N on O's site in amorphous In-Ga-Zn oxide (In:Ga:Zn = 1:3:2), at an O site originally bonded to Ga at 1.84 Å, Zn at 1.88 Å, In at 2.22 Å
functional: r²SCAN
remark: a learned potential made the glass; not checked against measurements, and a related check on crystals missed; one site in one model
reaction energy for filling the oxygen vacancy with ½N<sub>2</sub> (charge state 0 → -1, Fermi level at the CBM, negative if favorable): -0.46 eV
reaction energy for filling the oxygen vacancy with ½N<sub>2</sub> (charge state +2 → -1, Fermi level at the CBM, negative if favorable): -0.87 eV

chlorine incorporated in place of oxygen in an amorphous InGaZnO<sub>4</sub> network quenched at 3 kelvin per picosecond, at an O site originally bonded to Ga at 1.88 Å, Zn at 2.02 Å, Zn at 2.10 Å, In at 2.29 Å
functional: HISS
remark: a learned potential made the glass; not checked against measurements; one site in one model; includes a lasting rearrangement of the glass
reaction energy for filling the oxygen vacancy with ½Cl<sub>2</sub> (charge state 0 → +1, Fermi level at the CBM, negative if favorable): -2.23 eV
reaction energy for filling the oxygen vacancy with ½Cl<sub>2</sub> (charge state +2 → +1, Fermi level at the CBM, negative if favorable): -2.43 eV

substitutional fluorine impurity (F_O) in amorphous In-Ga-Zn-O of composition In:Ga:Zn = 5:1:3, at an O site originally bonded to Zn at 1.91 Å, Zn at 1.98 Å, In at 2.29 Å, In at 2.50 Å
functional: r²SCAN
remark: a learned potential made the glass; not checked against measurements; one site in one model; includes a lasting rearrangement of the glass
reaction energy for filling the oxygen vacancy with ½F<sub>2</sub> (charge state 0 → +1, Fermi level at the CBM, negative if favorable): -5.90 eV
reaction energy for filling the oxygen vacancy with ½F<sub>2</sub> (charge state +2 → +1, Fermi level at the CBM, negative if favorable): -4.39 eV

F_O defect in a-In-Ga-O (In/Ga = 3/1), at an O site originally bonded to In at 2.06 Å, In at 2.07 Å, In at 2.10 Å
functional: HSE
remark: a learned potential made the glass; not checked against measurements; one site in one model
reaction energy for filling the oxygen vacancy with ½F<sub>2</sub> (charge state 0 → +1, Fermi level at the CBM, negative if favorable): -4.72 eV
reaction energy for filling the oxygen vacancy with ½F<sub>2</sub> (charge state +2 → +1, Fermi level at the CBM, negative if favorable): -4.07 eV

Cl_O defect in amorphous In<sub>2</sub>O<sub>3</sub>, at an O site originally bonded to In at 2.09 Å, In at 2.14 Å, In at 2.17 Å
functional: HISS
remark: a learned potential made the glass; not checked against measurements; one site in one model
reaction energy for filling the oxygen vacancy with ½Cl<sub>2</sub> (charge state +2 → +1, Fermi level at the CBM, negative if favorable): -1.46 eV

Cl on O's site in amorphous In-Ga-Zn oxide (In:Ga:Zn = 5:1:6), at an O site originally bonded to In at 2.14 Å, In at 2.20 Å, In at 2.21 Å
functional: r²SCAN
remark: a learned potential made the glass; not checked against measurements; one site in one model
reaction energy for filling the oxygen vacancy with ½Cl<sub>2</sub> (charge state 0 → +1, Fermi level at the CBM, negative if favorable): -2.35 eV
reaction energy for filling the oxygen vacancy with ½Cl<sub>2</sub> (charge state +2 → +1, Fermi level at the CBM, negative if favorable): -1.59 eV

N_O defect in a-Ga-Zn-O (Ga/Zn = 1/2), at an O site originally bonded to Ga at 1.83 Å, Ga at 1.85 Å, Zn at 1.99 Å
functional: r²SCAN
remark: a learned potential made the glass; not checked against measurements, and a related check on crystals missed; one site in one model
reaction energy for filling the oxygen vacancy with ½N<sub>2</sub> (charge state 0 → -1, Fermi level at the CBM, negative if favorable): -0.47 eV
reaction energy for filling the oxygen vacancy with ½N<sub>2</sub> (charge state +2 → -1, Fermi level at the CBM, negative if favorable): -1.50 eV

N_O defect in a-In-Ga-O (In/Ga = 2/1), at an O site originally bonded to In at 2.12 Å, In at 2.15 Å, In at 2.24 Å, In at 2.26 Å
functional: HSE06 (relaxed in HSE06)
remark: a learned potential made the glass; not checked against measurements, and a related check on crystals missed; one site in one model
reaction energy for filling the oxygen vacancy with ½N<sub>2</sub> (charge state 0 → -1, Fermi level at the CBM, negative if favorable): 0.22 eV
reaction energy for filling the oxygen vacancy with ½N<sub>2</sub> (charge state +2 → -1, Fermi level at the CBM, negative if favorable): 0.29 eV

N on O's site in amorphous In-Ga-Zn oxide (In:Ga:Zn = 10:1:1), at an O site originally bonded to Ga at 1.87 Å, In at 2.19 Å, In at 2.31 Å
functional: HSE06 (relaxed in HSE06)
remark: a learned potential made the glass; not checked against measurements, and a related check on crystals missed; one site in one model
reaction energy for filling the oxygen vacancy with ½N<sub>2</sub> (charge state 0 → -1, Fermi level at the CBM, negative if favorable): 0.49 eV
reaction energy for filling the oxygen vacancy with ½N<sub>2</sub> (charge state +2 → -1, Fermi level at the CBM, negative if favorable): 1.33 eV

substitutional fluorine impurity (F_O) in amorphous In-Ga-Zn-O of composition In:Ga:Zn = 2:1:2, at an O site originally bonded to Ga at 1.90 Å, In at 2.04 Å, In at 2.11 Å
functional: HISS
remark: a learned potential made the glass; not checked against measurements; one site in one model
reaction energy for filling the oxygen vacancy with ½F<sub>2</sub> (charge state 0 → +1, Fermi level at the CBM, negative if favorable): -4.07 eV
reaction energy for filling the oxygen vacancy with ½F<sub>2</sub> (charge state +2 → +1, Fermi level at the CBM, negative if favorable): -4.27 eV

F_O defect in a-In-Ga-O (In/Ga = 1/2), at an O site originally bonded to Ga at 1.85 Å, In at 2.12 Å, In at 2.19 Å, Ga at 2.21 Å
functional: HISS
remark: a learned potential made the glass; not checked against measurements; one site in one model
reaction energy for filling the oxygen vacancy with ½F<sub>2</sub> (charge state 0 → +1, Fermi level at the CBM, negative if favorable): -4.08 eV
reaction energy for filling the oxygen vacancy with ½F<sub>2</sub> (charge state +2 → +1, Fermi level at the CBM, negative if favorable): -5.68 eV

F_O defect in a-In-Zn-O (In/Zn = 1/1), at an O site originally bonded to In at 2.08 Å, In at 2.09 Å, In at 2.26 Å, In at 2.33 Å
functional: DD-PBE0
remark: a learned potential made the glass; not checked against measurements; one site in one model
reaction energy for filling the oxygen vacancy with ½F<sub>2</sub> (charge state +2 → +1, Fermi level at the CBM, negative if favorable): -4.35 eV